First-principles data

[PBEsol] MgTaIr₂ (space group No. 139): elastic Debye temperature = 362.5 K
[WC] Ga₄PAs₂Sb (space group No. 121): volume = 23.9 Å³ per atom
[r²SCAN] CaYSb (space group P4/nmm), on the lattice of CaScSb (remark: doubtful): resistivity from phonons at 300 K (in the basal plane) = 50.06 μΩ cm, resistivity from phonons at 300 K (along c) = 139.3 μΩ cm, electron-phonon coupling constant λ = 0.182, electrons' mean free path at 300 K = 11.72 nm
[r²SCAN] Ag₂Ga₂SeSTe₂ (space group No. 1): energy of formation = -0.45 eV per atom
[PET-OMat-S (machine-learned potential)] Cs₂NaTaTe₂Se₂ (space group No. 5): transverse speed of sound in a polycrystal = 0.889 km/s, elastic Debye temperature = 86.11 K
[SOGGA11] PbCrF₆ (space group No. 166) (remark: doubtful: it relaxed to a cell whose proportions differ from the given one's by over 8%): energy of formation = -2.31 eV per atom
[PET-OMAD-S (machine-learned potential)] SrZrSi2O7 (space group C2), +2% biaxial strain in the (001) plane: energy relative to the unstrained cell = 6.129 meV/atom, mean in-plane stress, positive in tension = 3.808 GPa
[r2SCAN+D3(BJ)] HfZr₄S₃Se₇ (space group No. 156), +3% strain along the [112̄0] axis, no transverse cell relaxation (remark: without LO-TO splitting): top optical phonon = 313 cm⁻¹
[LAK] InAl₄Sb₅ (space group No. 160): computed band gap = 1.30 eV
[HSE06] TaNb₂Pd₃ (space group No. 123): computed band gap = 0.00 eV
[HSE06] HfMoN2 (space group Pmmn): density of states within about 0.2 eV of the Fermi level = 0.407 states/eV per atom
[optB88-vdW] Rh₂PdAl₃ (space group No. 123): energy of formation = -0.98 eV per atom